At the HSE06+D3(BJ) level, Ge substituting for S in 1T-HfS2 (P-3m1) (12.5% Ge) shows a theoretical widest gap near the Fermi level of 0.316 eV and a theoretical gap between filled and empty levels of 0.000 eV. When undoped HfS2 (P-3m1) is measured, the band gap is 1.96 eV.
At the PET-OMat-S (machine-learned potential) level, the neutral P vacancy (V(P)) in CaPt7Sb2P2 (I4/mmm, No. 139) (relative to the pure elements, supercell of 24 atoms) shows a defect formation energy of 3.10 eV.
According to HSE12s, Ta10CuPd (P-1) has a density of states within about 0.4 eV of the Fermi level of 0.641 states/eV per atom and an energy of mixing from Ta5Cu and Ta5Pd in the C2/m structure of 0.421 meV/atom.
At the HSE level, the neutral Ni vacancy (V(Ni)) (next to 2 Co, 3 Ni and 6 Si) in Co3Ni3Si4 (Pmm2, No. 25) (30 atoms per supercell) shows a density of states within about 0.4 eV of the Fermi level of 0.257 states/eV per atom, a spin polarisation near the Fermi level of -1.38 %, a net spin moment of the cell of 12.08 μB and a largest spin moment on one atom of 1.893 μB.